Computed values

Within DFT-r2SCAN, Mn$_{2}$N$_{3}$Pb (space group Cmcm) is found to have a DOS near E$_{F}$ (about ±0.4 eV) of 0.551 states/eV per atom.
Within DFT-PBEsol, Au2InSn (space group Pm) (Pm order with 100% unlike pairs) is found to have a DOS near E$_{F}$ (about ±0.4 eV) of 0.382 states/eV per atom.
AuSb$_{2}$U (space group P4/nmm) (+1% equibiaxial strain in (001)) was studied in HSEsol, where its DOS near E$_{F}$ (about ±0.4 eV) equals 0.460 states/eV per atom.
Within DFT-PBEsol, Mg2CoCu3O6 (space group Pm) (spins up-up-down) is found to have a DOS near E$_{F}$ (about ±0.4 eV) of 0.576 states/eV per atom, a spin polarization near the Fermi level of -11.26 % and a maximum site-projected spin moment of 1.697 μB.
Within rev-vdW-DF2, SbTeSe4 (space group C2/m) (C2/m order) is found to have a DOS near E$_{F}$ (about ±0.4 eV) of 0.385 states/eV per atom and an energy per atom referenced to the C2/c atomic arrangement of 0.435 meV per atom.
Cd$_{2}$FN (space group Fd$\bar{3}$m) (in the unit cell of Ca$_{2}$NF) was studied in DFT-HSE06, where its DOS near E$_{F}$ (about ±0.4 eV) equals 0.208 states/eV per atom.
Au$_{2}$FeIn (space group Pmmm) (under uniaxial strain of +3% in the [100] direction, other dimensions fixed) was studied in DFT-PBEsol, where its DOS near E$_{F}$ (about ±0.4 eV) equals 0.750 states/eV per atom, its maximum site-projected spin moment equals 2.732 μB, its E$_{strained}$ − E$_{unstrained}$ equals 8.042 meV per atom and its uniaxial normal stress (compression negative) equals 4.957 GPa.
Within HSE12+SOC, La$_{8}$P$_{4}$SSe$_{2}$ (space group C2/m) (-0.8% uniaxial strain parallel to [010]) is found to have a DOS near E$_{F}$ (about ±0.4 eV) of 0.364 states/eV per atom.
Within DFT-r2SCAN, Mn2Co2PdPt5Ni6 (space group Fmm2) is found to have a DOS near E$_{F}$ (about ±0.4 eV) of 0.711 states/eV per atom, a spin polarization near the Fermi level of -49.81 % and a maximum site-projected spin moment of 3.962 μB.
LaOTe (space group Cmce) was studied in DFT-PBEsol, where its DOS near E$_{F}$ (about ±0.4 eV) equals 0.220 states/eV per atom.
Within r2SCAN+rVV10, Ba2MnNbO6 (space group Fm-3m) (spins alternating (111) planes) is found to have a DOS near E$_{F}$ (about ±0.4 eV) of 0.270 states/eV per atom and a maximum site-projected spin moment of 3.714 μB.
AgSbSn$_{2}$ (space group R$\bar{3}$m) (P2/m site ordering, fraction of unlike pairs = 50%) was studied in DFT-r2SCAN (remark: doubtful), where its DOS near E$_{F}$ (about ±0.4 eV) equals 0.414 states/eV per atom and its energy per atom referenced to the R$\bar{3}$m atomic arrangement equals -0.002 meV per atom.
Within DFT-r2SCAN, Mg$_{2}$O$_{3}$Ta (space group C2/m) (remark: doubtful: a missing or small moment may come from starting with too little spin, or none) is found to have a DOS near E$_{F}$ (about ±0.4 eV) of 0.293 states/eV per atom.
Within LAK, ordered Pt$_{2}$Si$_{0.5}$Ge$_{0.5}$ (space group Pmn2$_{1}$) is found to have a DOS near E$_{F}$ (about ±0.4 eV) of 0.177 states/eV per atom.
HfIr$_{2}$Sc (space group P4$_{2}$/mmc) (under uniaxial strain of +3.6% in the [100] direction, other dimensions fixed) was studied in vdW-DF3-opt2 (remark: doubtful: the cells may differ in a second way, such as a distortion that only some of them made, so their differences needn't come from the stated change), where its DOS near E$_{F}$ (about ±0.4 eV) equals 0.699 states/eV per atom.
B$_{5}$InP$_{3}$Sb$_{3}$ (space group P3m1) was studied in r2SCAN-L, where its DOS near E$_{F}$ (about ±0.4 eV) equals 0.147 states/eV per atom.